Q: What does PBEsol with spin–orbit coupling give for ZrTaC2 [#166]?
A: The resistivity at 300 K (a) is 16 μΩ cm and the resistivity at 300 K (c) is 14 μΩ cm.